Simulation summary

isolated Pb atom on a suspended pristine 1H-NbS₂ monolayer / r2SCAN+rVV10 on rev-vdW-DF2 geometries (remark: not checked against measurements; noisy, as this method makes the sheet falsely magnetic) / through-sheet diffusion barrier from where the atom lands 6.15 eV
Ru adatom on a free-standing GaS monolayer containing a single top-layer S vacancy / rev-vdW-DF2 on r2SCAN+rVV10 geometries (remark: not checked against measurements; a trap on the path costs more to leave; from below, a trap on the path costs more to leave; the highest hop lies on one face, not in the crossing; leaving the opening costs more) / E_a for penetration of the sheet from above, from the landing site 2.50 eV / through-layer migration barrier for an atom landing on the lower face, relative to its landing site 0.17 eV
isolated Mo adatom on free-standing graphene containing a Stone-Wales defect / r2SCAN+rVV10 (remark: not checked against measurements; assumes that the spin changes freely) / through-sheet diffusion barrier from where the atom lands 2.98 eV
isolated Ta atom on defective free-standing ML 1H-MoTe₂ (one V_Te, upper Te sublayer) / HSE06+rVV10 on r2SCAN+rVV10 geometries (remark: not checked against measurements; leaving the opening costs more) / E_a for penetration of the sheet from above, from the landing site 1.55 eV / through-layer migration barrier for an atom landing on the lower face, relative to its landing site 1.80 eV
single Cu atom on freestanding pristine monolayer TiS₂ in the 1T phase / HSE06+rVV10 on r2SCAN+rVV10 geometries (remark: not checked against measurements) / through-sheet diffusion barrier from where the atom lands 1.85 eV
Ir adatom on free-standing 1H-WSe₂ monolayer with a W monovacancy / HSE06+rVV10 on r2SCAN+rVV10 geometries (remark: not checked against measurements; a trap on the path costs more to leave; from below, a trap on the path costs more to leave; leaving the opening costs more) / E_a for penetration of the sheet from above, from the landing site 0.20 eV / through-layer migration barrier for an atom landing on the lower face, relative to its landing site 0.20 eV
isolated Mo atom on defective free-standing ML 1H-WSe₂ (one V_Se, upper Se sublayer) / rev-vdW-DF2 on r2SCAN+rVV10 geometries (remark: not checked against measurements; the top is a crossing of two electronic states; from below, a trap on the path costs more to leave) / E_a for penetration of the sheet from above, from the landing site 3.65 eV / through-layer migration barrier for an atom landing on the lower face, relative to its landing site 0.39 eV
one Na atom on free-standing pristine graphene / RPBE on r2SCAN+rVV10 geometries (remark: not checked against measurements) / through-sheet diffusion barrier from where the atom lands 12.27 eV
one palladium atom on a suspended hexagonal BN single layer with one nitrogen monovacancy / HSE06+rVV10 on r2SCAN+rVV10 geometries (remark: not checked against measurements) / E_a for penetration of the sheet from above, from the landing site 3.91 eV / through-layer migration barrier for an atom landing on the lower face, relative to its landing site 3.91 eV
isolated K atom on a suspended pristine 1H-MoSe₂ monolayer / RPBE on r2SCAN+rVV10 geometries (remark: not checked against measurements) / through-sheet diffusion barrier from where the atom lands 8.17 eV
isolated Fe atom on defective free-standing ML 1H-WSe₂ (one V_Se, upper Se sublayer) / HSE06+rVV10 on r2SCAN+rVV10 geometries (remark: not checked against measurements; assumes that the spin changes freely) / E_a for penetration of the sheet from above, from the landing site 3.42 eV / through-layer migration barrier for an atom landing on the lower face, relative to its landing site 1.20 eV
Li adatom on a free-standing GaSe monolayer containing a single top-layer Se vacancy / rev-vdW-DF2 on r2SCAN+rVV10 geometries (remark: not checked against measurements) / E_a for penetration of the sheet from above, from the landing site 0.93 eV / through-layer migration barrier for an atom landing on the lower face, relative to its landing site 1.09 eV
one Mg atom on free-standing pristine graphene / rev-vdW-DF2 on r2SCAN+rVV10 geometries (remark: not checked against measurements) / through-sheet diffusion barrier from where the atom lands 10.05 eV
lone molybdenum atom on a free-standing one-layer h-BN membrane with a 21.8° pentagon/heptagon tilt grain boundary of the N-N bonded type / rev-vdW-DF2 on r2SCAN+rVV10 geometries (remark: not checked against measurements; a trap on the path costs more to leave; from below, a trap on the path costs more to leave; the highest hop lies on one face, not in the crossing) / E_a for penetration of the sheet from above, from the landing site 0.68 eV / through-layer migration barrier for an atom landing on the lower face, relative to its landing site 0.67 eV
one Ir atom on free-standing intact monolayer h-BN under 2% biaxial tension / r2SCAN+rVV10 (remark: not checked against measurements; assumes that the spin changes freely) / through-sheet diffusion barrier from where the atom lands 4.39 eV
single Ir atom on free-standing monolayer 1H-MoSe₂ with one Se of the top layer substituted by O / r2SCAN+rVV10 (remark: not checked against measurements; a trap on the path costs more to leave; from below, a trap on the path costs more to leave) / E_a for penetration of the sheet from above, from the landing site 0.75 eV / through-layer migration barrier for an atom landing on the lower face, relative to its landing site 1.07 eV
one Al atom on free-standing monolayer 1H-MoS2 with O in place of one S of the upper face / RPBE on r2SCAN+rVV10 geometries (remark: not checked against measurements) / E_a for penetration of the sheet from above, from the landing site 4.07 eV / through-layer migration barrier for an atom landing on the lower face, relative to its landing site 3.54 eV
lone chromium (Cr) atom on free-standing pristine graphene, lattice stretched 6% in both in-plane directions / r2SCAN+rVV10 (remark: not checked against measurements; assumes that the spin changes freely) / through-sheet diffusion barrier from where the atom lands 3.17 eV
isolated Pt atom on defective free-standing ML 1H-WSe₂ (one V_Se, upper Se sublayer) / rev-vdW-DF2 on r2SCAN+rVV10 geometries (remark: not checked against measurements) / E_a for penetration of the sheet from above, from the landing site 4.97 eV / through-layer migration barrier for an atom landing on the lower face, relative to its landing site 1.66 eV
single Fe atom on freestanding pristine monolayer HfSe₂ in the 1T phase / rev-vdW-DF2 on r2SCAN+rVV10 geometries (remark: not checked against measurements) / through-sheet diffusion barrier from where the atom lands 1.93 eV
lone chromium atom on a free-standing one-layer h-BN membrane with a 21.8° pentagon/heptagon tilt grain boundary of the B-B bonded type / rev-vdW-DF2 on r2SCAN+rVV10 geometries (remark: not checked against measurements; assumes that the spin changes freely) / E_a for penetration of the sheet from above, from the landing site 2.28 eV / through-layer migration barrier for an atom landing on the lower face, relative to its landing site 2.10 eV
one Y atom on free-standing monolayer 1H-MoTe2 with two Te vacancies, one in each face and as close as they can be / rev-vdW-DF2 on r2SCAN+rVV10 geometries (remark: not checked against measurements; a trap on the path costs more to leave; leaving the opening costs more) / through-sheet diffusion barrier from where the atom lands 0.93 eV
lone Ir atom on a substrate-free pristine GaSe single layer / RPBE on r2SCAN+rVV10 geometries (remark: not checked against measurements; may not be converged; a trap on the path costs more to leave; assumes that the spin changes freely; this method shows no barrier at that structure) / through-sheet diffusion barrier from where the atom lands -0.17 eV
single Ti atom on free-standing monolayer 1H-TaS₂ with one S of the top layer substituted by O / RPBE on rev-vdW-DF2 geometries (remark: not checked against measurements) / E_a for penetration of the sheet from above, from the landing site 3.39 eV / through-layer migration barrier for an atom landing on the lower face, relative to its landing site 3.09 eV